First-principles data

cubic Ca1 Sn3 Te4 (Pm-3m, cubic) by LDA => volume 30 Å³ per atom